DFT results

DFT-r2SCAN run on antimony trioxide [Pccn], (001) surface, slab thickness = 8.1 Å finished: computed E_g = 2.31 eV; vs lab value: bulk Sb2O3 (orthorhombic, Pccn): optical gap = 3.3 eV